DFT results

Q: What does PET-MAD-S 1.6 (machine-learned potential) give for Ga2InSb3 (space group P3m1)?
A: The volume per atom is 30.9 Å3/atom.